Simulation summary

With ωB97M-V/SMD//B3LYP-D4, we obtain for the first intermediate in the aqueous cleavage of the Si-C bond of Si(OH)F2-CH3 (a cluster model of a low-k organosilicate) by F⁻ with NH4⁺ (3 further explicit waters, etchant at 1 mol/L, its parts already together, associative path; at this point: adduct) a Si-C Wiberg bond order (bond to the leaving group) of 0.79, an intrinsic atomic orbital charge on the central Si of 1.89 e and an intrinsic atomic orbital charge on the leaving C of -0.93 e.
Calculations on the first intermediate in the aqueous cleavage of the Si-C bond of SiF3-CH=CH2 (a cluster model of a low-k film, as made or after a plasma) by HF2⁻ (3 further explicit waters, etchant at 1 mol/L, associative path; at this point: adduct) with ωB97M-V/SMD//B3LYP-D4 yield a Si-C Wiberg bond order (bond to the leaving group) of 0.76, an intrinsic atomic orbital charge on the central Si of 1.94 e and an intrinsic atomic orbital charge on the leaving C of -0.62 e.
Calculations on the first intermediate in the aqueous cleavage of the Si-C bond of SiF3-CF3 (a cluster model of a low-k film, as made or after a plasma) by F⁻ (3 further explicit waters, etchant at 1 mol/L, associative path; at this point: adduct) with ωB97M-V/SMD//B3LYP-D4 yield a Si-C Wiberg bond order (bond to the leaving group) of 0.63, an intrinsic atomic orbital charge on the central Si of 1.94 e and an intrinsic atomic orbital charge on the leaving C of 0.54 e.
Calculations on SiF₃-C₂H₅ (solvent: water) (pre-attack state, target bond denoted by the dash) with ωB97M-V/SMD//B3LYP-D4 yield a Si-C Wiberg bond order (bond to the leaving group) of 0.83, an intrinsic atomic orbital charge on the central Si of 2.03 e, an intrinsic atomic orbital charge on the leaving C of -0.77 e, a HOMO energy of -11.479 eV and a LUMO energy (may be a diffuse state) of 0.902 eV.